Simulation summary

compound & symmetry & case & method & remark & result \\
\hline
ZrO$_2$(001) (monoclinic, hydroxylated, bridging OH at 7.5 nm⁻²) & - & C atom (in C12H29N3Ta; bonded to N and 3 C) of the adsorbed product of the step O-H* + Ta(NtBu)(NEt2)3 → O-Ta(NtBu)(NEt2)2* + HNEt2, areal coverage of 0.93 per square nanometer & r²SCAN ΔSCF on r²SCAN+rVV10 geometries & not checked against measurements; the product may have lower forms & core-level C 1s binding-energy shift (relative to C bonded to N and 3 C in gaseous Ta(NtBu)(NEt2)3) -0.29 eV; initial-state part of the C 1s shift (relative to C bonded to N and 3 C in gaseous Ta(NtBu)(NEt2)3) 0.60 eV; final-state (screening) part of the C 1s shift (relative to C bonded to N and 3 C in gaseous Ta(NtBu)(NEt2)3) -0.89 eV \\
(101) surface of α-cristobalite SiO$_2$ with a single-silanol density of 4.9 nm⁻² & - & C atom (in C9H22O4V; bonded to H, O and 2 C; one of 3 alike) of the adsorbed product of the step O-H* + VO(OiPr)3 → O-V(OH)(OiPr)3*, areal coverage of 0.61 per square nanometer & HSE06 ΔSCF on r²SCAN+rVV10 geometries & not checked against measurements; the product may have lower forms & core-level C 1s binding-energy shift (relative to C bonded to H, O and 2 C in gaseous VO(OiPr)3) 0.04 eV \\
bare (10$\bar{1}$0) β-Si$_3$N$_4$ & - & C atom (in CH3Al; bonded to 3 H and Al) of reacted AlMe3 (split into CH3Al (on N) and 2 × CH3 (on Si)), areal coverage of 0.76 per square nanometer & PBEsol ΔSCF on r²SCAN+rVV10 geometries & not checked against measurements; other products may be lower & C 1s core-electron binding energy shift (ΔCEBE) relative to C attached to 3 H and Al in an isolated Al(CH3)3 molecule 0.32 eV \\
Si(100)-(2×1), with one F on each dimer atom & - & C atom (bonded to 3 H and Al; C-Al 1.95 Å) of intact adsorbed AlMe3, coverage 0.85 per nm² & PBEsol ΔSCF on r²SCAN+rVV10 geometries & not checked against measurements; at best metastable, as a reacted form is lower & C 1s core-electron binding energy shift (ΔCEBE) relative to C attached to 3 H and Al in an isolated Al(CH3)3 molecule -1.03 eV \\
adsorbate-free Ir(111) & - & C atom (in C2H6N; bonded to 3 H and N; one of 2 alike) of the adsorbed product of the step Ti(NMe2)4 → Ti(NMe2)3* + NMe2*, areal coverage of 0.98 per square nanometer & PBEsol ΔSCF on r²SCAN+rVV10 geometries & not checked against measurements; the product may have lower forms & core-level C 1s binding-energy shift (relative to C bonded to 3 H and N in gaseous Ti(NMe2)4, a mean over 8 such atoms, after adding the adsorbate-free surface's work function) -0.12 eV \\
bare Co(0001) & - & C atom (bonded to O and 2 C, and to Co of the surface; one of 2 alike) of intact adsorbed acetylacetone (enol), coverage 1.19 per nm² & RPBE ΔSCF on r²SCAN+rVV10 geometries & not checked against measurements & core-level C 1s binding-energy shift (relative to C bonded to O and 2 C in gaseous Hacac, C-O 1.25 Å, C-C 1.43 to 1.50 Å, after adding the adsorbate-free surface's work function) -2.46 eV \\
hydroxylated monoclinic HfO$_2$($\bar{1}$11) surface (2.3 terminal OH/nm², 2.3 bridging OH/nm²) & - & C atom (bonded to 2 C and 2 Co) of intact adsorbed dicobalt hexacarbonyl tert-butylacetylene, areal coverage of 0.76 per square nanometer & HSE06 ΔSCF on r²SCAN+rVV10 geometries & not checked against measurements; less sure, as electrons probably drifted into a level that the hole pulls down & core-level C 1s binding-energy shift (relative to C bonded to 2 C and 2 Co in gaseous CCTBA) -0.13 eV \\
4H-silicon carbide & #186 & v$_{\mathrm{Si}}$–S$_{\mathrm{C}}$ complex, 4H polytype, charge -2, on the Si site with 4 C at 1.88 to 1.89 Å and the C site with 4 Si at 1.88 to 1.90 Å, atom: C with 3 Si at 1.78 Å, 2.1 Å from the defect & HSE06 ΔSCF on r²SCAN geometries & such values missed their lab check & C 1s core-level shift relative to the same site in the perfect crystal -2.66 eV; C 1s XPS chemical shift vs. the mean of all carbon sites in the defect-free crystal -2.68 eV \\
adsorbate-free Cu(111) & - & C atom (in CH2; bonded to 2 H, and to 3 Cu of the surface) of the adsorbed product of the step Me* → CH2* + H* (earlier: Me is adsorbed alone), areal coverage of 1.14 per square nanometer & RPBE ΔSCF on r²SCAN+rVV10 geometries & not checked against measurements; the product may have lower forms & E$_B$(C 1s) + Φ(adsorbate-free surface) − E$_B$(C 1s of C bonded to 4 H in gas-phase CH$_4$) -3.52 eV \\
HZO & #7 & Ga$_{\mathrm{Hf}}$–C$_{\mathrm{O}}$ complex, polar orthorhombic phase, Hf and Zr in alternate (001) planes, charge +1, on the O site with 2 Hf at 2.12 to 2.24 Å and 2 Zr at 2.15 to 2.26 Å, atom: C with 2 O at 1.46 to 1.50 Å, 1 Ga at 1.93 Å and 2 Zr at 2.36 to 2.79 Å, part of the defect & HSE06 ΔSCF on r²SCAN geometries & such values missed their lab check & ΔE$_B$(C 1s) relative to C_O (q = -2) 5.78 eV \\
SiO$_2$/4H-SiC structure with polar interfaces & - & C atom (bonded to 1 F at 1.42 Å and 3 Si at 1.87 to 1.89 Å; bonded to the added F; 0.9 Å into the 4H-SiC from the interface at the C face (000-1) of 4H-SiC) at a C dangling bond (backed by three Si) with added F (charge 0; 0.2 Å into the 4H-SiC from the interface at the C face (000-1) of 4H-SiC) in a stack & PBEsol ΔSCF on HSE06 geometries & atoms' shifts narrowly missed their lab check; one small model of the interface & C 1s binding energy shift with respect to the same atom without the defect 1.90 eV; contribution of initial-state effects to the carbon 1s XPS shift compared with the same atom without the defect 1.91 eV; C 1s ΔBE, final-state part (with defect minus without, same atom) -0.01 eV \\
bare C54-TiSi2(001) & - & C atom (bonded to 3 H and C; 3.2 Å above the adsorbate-free surface's top heavy atom; one of 5 alike) of intact adsorbed W(NtBu)2(NMe2)2, coverage 0.64 per nm² & RPBE ΔSCF on r²SCAN+rVV10 geometries & not checked against measurements; the thin slab distorts; the surface is metastable, as it has a lower form; partly dissociated, with a bond stretched by over 18%; a bond of the surface opens & core-level C 1s binding-energy shift (relative to C bonded to 3 H and C in gaseous W(NtBu)2(NMe2)2, after adding the adsorbate-free surface's work function) -1.68 eV \\
bare (10$\bar{1}$0) facet of hexagonal wurtzite ZnO & - & C atom (in C3H9Si; bonded to 3 H and Si; C-Si 1.88 Å) of reacted SiMe3Cl (split into C3H9Si (on O) and Cl (on Zn)), areal coverage of 0.75 per square nanometer & HSE06 ΔSCF on r²SCAN+rVV10 geometries & not checked against measurements; other products may be lower & C 1s photoelectron line shift in binding energy, with C coordinated to 3 H and one Si in TMCS vapor set to zero -0.68 eV \\
clean rutile TiO$_2$(110) & - & C atom (in C5HF6O2; bonded to H and 2 C) of reacted hexafluoroacetylacetone (enol) (split into C5HF6O2 (on Ti) and H (on O)), areal coverage of 0.87 per square nanometer & r²SCAN ΔSCF on r²SCAN+rVV10 geometries & not checked against measurements; other products may be lower & C 1s core-level shift (CLS) referenced to C bonded to H and 2 C atoms in gas-phase hexafluoroacetylacetone (Hhfac) -1.33 eV; initial-state part of the C 1s shift (relative to C bonded to H and 2 C in gaseous Hhfac) 0.22 eV; final-state (screening) part of the C 1s shift (relative to C bonded to H and 2 C in gaseous Hhfac) -1.55 eV \\
Ru(0001) with 1 ML of H in fcc sites & - & C atom (in C8H23N2Si; bonded to 3 H and C; 4.0 Å above the adsorbate-free surface's top heavy atom; one of 2 alike) of reacted SiH2(NEt2)2 (turned into C8H23N2Si (with H from the slab, on Ru)), areal coverage of 0.63 per square nanometer & r²SCAN ΔSCF on r²SCAN+rVV10 geometries & not checked against measurements; other products may be lower; the hole is probably overscreened in this small cell & core-level C 1s binding-energy shift (relative to C bonded to 3 H and C in gaseous SiH2(NEt2)2, after adding the adsorbate-free surface's work function) 0.59 eV; final-state (screening) part of the C 1s shift (relative to C bonded to 3 H and C in gaseous SiH2(NEt2)2, after adding the adsorbate-free surface's work function) -1.42 eV \\
clean (10$\bar{1}$0)-oriented GaN surface & - & C atom (bonded to H, 2 C and Mg; one of 4 alike) of intact adsorbed MgCp2, areal coverage of 1.01 per square nanometer & HSE06 ΔSCF on r²SCAN+rVV10 geometries & not checked against measurements; partly dissociated, with a bond stretched by over 18% & C 1s BE shift from Cp2Mg vapor (reference atom: C bonded to H, 2 C and Mg) -0.28 eV \\
adsorbate-free Mo(110) & - & C atom (in C6H18HfN3; bonded to 3 H and N; C-N 1.45 Å) of the adsorbed product of the step Hf(NMe2)4 → Hf(NMe2)3* + NMe2*, areal coverage of 0.89 per square nanometer & RPBE ΔSCF on r²SCAN+rVV10 geometries & not checked against measurements; the product may have lower forms; the hole is probably overscreened in this small cell; a charge-transfer final state, so the main line may lie higher & core-level C 1s binding-energy shift (relative to C bonded to 3 H and N in gaseous Hf(NMe2)4, a mean over 8 such atoms, after adding the adsorbate-free surface's work function) -0.54 eV \\
clean (10$\bar{1}$0)-oriented AlN surface & - & C atom (bonded to 2 H, N and C; C-N 1.51 Å, C-C 1.52 Å) of intact adsorbed Hf(NEtMe)4, areal coverage of 0.59 per square nanometer & PBEsol ΔSCF on r²SCAN+rVV10 geometries & not checked against measurements; partly dissociated, with a bond stretched by over 18%; at best metastable, as a reacted form is lower & C 1s binding energy shift relative to C bonded to 2 H, N and C in gas-phase Hf(NEtMe)4 -0.57 eV \\
2H-molybdenum disulfide & - & Cl$_{\mathrm{S}}$–C$_{\mathrm{S}}$ complex, 2H polytype, at the measured lattice, charge -1, atom: C with 3 Mo at 1.99 to 2.00 Å, part of the defect & r²SCAN ΔSCF & such values missed their lab check & ΔE$_B$(C 1s) relative to C_S (q = -2) 0.59 eV; initial-state component of the C 1s XPS chemical shift, referenced to carbon substituting for sulfur in the -2 charge state 0.51 eV; core-hole screening contribution to the C 1s binding-energy shift with respect to substitutional C_S with charge -2 0.08 eV \\
clean (100) surface of germanium with p(2×2) ordering of buckled dimers & - & C atom (bonded to 3 H and C; 3.1 Å above the adsorbate-free surface's top heavy atom) of intact adsorbed AlEt3, areal coverage of 0.78 per square nanometer & r²SCAN ΔSCF on r²SCAN+rVV10 geometries & not checked against measurements; at best metastable, as a reacted form is lower & C 1s chemical shift ΔE$_b$ against C with 3 H and one C as neighbours in a free triethylaluminium (TEAl) molecule -1.49 eV; initial-state term of the C 1s core-level shift versus C with 3 H and C neighbours in AlEt3 vapour -0.03 eV; core-hole screening (final-state) term of the C 1s shift relative to C bonded to 3 H and C in gaseous triethylaluminium -1.46 eV \\
adsorbate-free Ti(0001) & - & C atom (in CO; bonded to O, and to 3 Ti of the surface) of the adsorbed product of the step CoCp(CO)2 → Co(C5H5)(CO)* + CO*, areal coverage of 0.84 per square nanometer & PBEsol ΔSCF on r²SCAN+rVV10 geometries & not checked against measurements; the product may have lower forms & vacuum-referenced C 1s binding-energy shift ΔE$_b$ (adsorbate-free work function φ added) from C attached to O and Co in gaseous (η⁵-C₅H₅)Co(CO)₂ -4.49 eV \\
hydroxyl-terminated bixbyite Y$_2$O$_3$(111) with 3.1 bridging OH groups per square nanometer & - & C atom (in C6H18N3Ti; bonded to 3 H and N; one of 6 alike) of the adsorbed product of the step O-H* + Ti(NMe2)4 → O-Ti(NMe2)3* + HNMe2, areal coverage of 0.52 per square nanometer & r²SCAN ΔSCF on r²SCAN+rVV10 geometries & not checked against measurements; the product may have lower forms & C 1s core-level shift vs. C bonded to 3 H and N in gas-phase Ti(NMe2)4, averaged over 8 such atoms -1.01 eV; initial-state part of the C 1s shift (relative to C bonded to 3 H and N in gaseous Ti(NMe2)4, a mean over 8 such atoms) 0.00 eV; final-state (screening) part of the C 1s shift (relative to C bonded to 3 H and N in gaseous Ti(NMe2)4, a mean over 8 such atoms) -1.01 eV \\
clean (111)-oriented Cu$_2$O surface & - & C atom (bonded to 2 O and C) of intact adsorbed acetic acid, areal coverage of 0.81 per square nanometer & HSE06 ΔSCF on r²SCAN+rVV10 geometries & not checked against measurements; another termination may be more stable; the surface is metastable, as it has a lower form; includes a rearrangement of the slab; less sure, as electrons probably drifted into a level that the hole pulls down & C 1s binding energy minus that of C bonded to 2 O and C in gaseous AcOH -1.38 eV \\
OH/H-terminated Si$_{0.5}$Ge$_{0.5}$(100) (OH on Si and H on Ge of each dimer, alternating sides along the row) & - & C atom (in C2H5; bonded to 3 H and C) of reacted ZnEt2 (split into C2H5Zn (on Ge and O) and C2H5 (on Si)), areal coverage of 0.82 per square nanometer & HSE06 ΔSCF on r²SCAN+rVV10 geometries & not checked against measurements; one random arrangement of the alloy; other products may be lower & C 1s BE shift relative to C bonded to 3 H and C in isolated gas-phase DEZ -1.29 eV \\